DFT results

Q: What does WC give for tetragonal BaRhCoSb2 (space group I-4m2)?
A: The energy of formation is -0.45 eV per atom.

Task: estimate the TM result for ZrPt2Cu (space group I4/mmm).
Answer: energy of formation -0.80 eV per atom

Task: estimate the DFT-LDA result for orthorhombic Au3Si (space group Cmmm).
Answer: energy of formation 0.13 eV per atom

Q: What does WC give for trigonal ordered HgS0.25Se0.75 (space group P3m1)?
A: The calculated band gap is 0.00 eV.

Q: What does r²SCAN give for Mn2AlB2 MAB phase ((001)-plane biaxial strain: +2%)?
A: The net moment is 0.21 μB per atom.

Task: estimate the PET-OMAD-S (machine-learned potential) result for CdAs2 (space group Pna21).
Answer: bulk modulus 47 GPa

Q: What does HSE give for hexagonal ScPtNiGa (space group P-6m2)?
A: The energy of formation is -0.91 eV per atom.

Q: What does GGA-PBEsol give for cubic ordered Mg0.25Cd0.75Te (space group P-43m)?
A: The calculated band gap is 1.06 eV.

Q: What does r²SCAN give for LuInSe2 (space group Cm)?
A: The energy of formation is -1.43 eV per atom.

Task: estimate the PET-OMAD-S (machine-learned potential) result for tetragonal SnSi5 (space group I-4m2).
Answer: energy of formation 0.08 eV per atom

Task: estimate the r²SCAN result for rock-salt CaO (space group Fm-3m) (+3% uniaxial strain along [110]).
Answer: lowest optical phonon at the zone centre (negative if imaginary) 261.3 cm⁻¹

Q: What does r2SCAN+rVV10 give for monoclinic FeC2N2S2 (space group C2/m) ([100] axis strained uniaxially by +0.75%) (remark: not the ground state)?
A: The net moment is 0.57 μB per atom.

Q: What does HSE give for tetragonal BeHg4Se5 (space group I-4)?
A: The calculated band gap is 0.58 eV.

Q: What does PET-OMat-S (machine-learned potential) give for NaSbSe2 (space group R-3m) (remark: without LO-TO splitting)?
A: The top optical phonon is 181 cm⁻¹.

Q: What does r²SCAN give for hexagonal WNb2C2Si (space group P63/mmc)?
A: The volume is 12.7 Å³ per atom.

Task: estimate the r²SCAN result for orthorhombic V4AuGa (space group Cmmm).
Answer: lattice constant a 4.428 Å, lattice constant b 8.727 Å, lattice constant c 4.418 Å, density 9.150 g/cm³ and mean distance to the nearest neighbour 2.561 Å

Q: What does PET-OMAD-S (machine-learned potential) give for orthorhombic TiRhPtAu (space group Pmmm)?
A: The shear modulus (Hill average) is 109.0 GPa, the Young's modulus (Hill average) is 281.0 GPa, the Poisson's ratio (Hill average) is 0.289, the longitudinal speed of sound in a polycrystal is 4.920 km/s, the transverse speed of sound in a polycrystal is 2.681 km/s and the elastic Debye temperature is 362.1 K.

Q: What does HSE give for tetragonal Ti2ZnAl (space group I4/mmm)?
A: The volume is 15.7 Å³ per atom.

Task: estimate the r²SCAN result for monoclinic Li2AcAlTe3S (space group Cm).
Answer: mean distance from Te to its 3 nearest neighbours 2.753 Å

Q: What does GGA-PBEsol give for rhombohedral InGa5TlSb7 (space group R3m)?
A: The shear modulus (Hill average) is 23.98 GPa, the Young's modulus (Hill average) is 61.44 GPa, the elastic constant C11 is 81.17 GPa, the elastic constant C12 is 30.54 GPa, the elastic constant C13 is 27.50 GPa and the elastic constant C33 is 88.18 GPa.

Q: What does PBEsol+DMFT give for HfPd (space group Pmma)?
A: The largest lasting moment of a d shell in the paramagnet is 0.007 μB, the largest instantaneous moment of a d shell is 0.830 μB and the mass enhancement of the quasiparticles is 1.009.

Q: What does HSE06+D3(BJ) give for InGaTe3 (space group Cmc21) (+3% uniaxial strain along [100])?
A: The volume is 30.5 Å³ per atom.

Task: estimate the MS-B86bl result for orthorhombic CuSb2 (space group Pnnm).
Answer: volume 22.7 Å³ per atom

Task: estimate the GGA-PBEsol result for epsilon-Ti2N ([110] axis strained uniaxially by +0.75%) (remark: without LO-TO splitting).
Answer: top optical phonon 657 cm⁻¹

Task: estimate the r²SCAN result for monoclinic ordered K0.5Na0.5MgSi2O5F (space group C2/m).
Answer: lowest optical phonon at the zone centre (negative if imaginary) 75.11 cm⁻¹, mean electronic relative permittivity 2.368 and long-wavelength refractive index (mean over directions) 1.539

Task: estimate the r2SCAN+SOC result for In3BN2P2 (space group P-4m2) (-0.75% biaxial strain in the (001) plane).
Answer: density of states within about 0.2 eV of the Fermi level 0.103 states/eV per atom, energy relative to the unstrained cell 0.973 meV/atom and mean in-plane stress, positive in tension -1.227 GPa

Task: estimate the DFT-LDA result for rhombohedral MgScCoNi3 (space group R3m) (remark: doubtful: it includes the strain energy of another functional's geometry).
Answer: energy of mixing from MgScNi4 and MgScCo4 in the F-43m structure 32.03 meV/atom

Task: estimate the GGA-PBEsol result for hexagonal CsVCl3 (remark: not the ground state; without LO-TO splitting).
Answer: top optical phonon 328 cm⁻¹

Q: What does PET-OMAD-S (machine-learned potential) give for rhombohedral ordered Mg0.6Zn0.4O (space group R-3m) ((0001) in-plane biaxial strain of +1.6%, no out-of-plane cell relaxation)?
A: The energy relative to the unstrained cell is 5.983 meV/atom and the mean in-plane stress, positive in tension is 5.939 GPa.

Task: estimate the GGA-PBEsol result for hexagonal Ti2Al (space group P63/mmc).
Answer: bulk modulus 122 GPa

Q: What does MACE-MPA-0 (machine-learned potential) give for tetragonal BaInAlTe4 (space group P4/nbm)?
A: The bulk modulus is 18 GPa.

Task: estimate the PET-MAD-S 1.6 (machine-learned potential) result for trigonal SrRh2As2 (space group P3221).
Answer: lowest optical phonon at the zone centre (negative if imaginary) 73.36 cm⁻¹